Compound & Symmetry & Functional & Remark & Excess enthalpy over a mechanical mixture of Amm2 HfZr2Pt2NiAl3 and Amm2 HfZr2Au2NiAl3 [meV atom⁻¹] \\
\hline
Al6Ni2AuPt3Zr4Hf2 & Cm & HSE & doubtful: the cell and its end members may not have kept one structure & 4.501 \\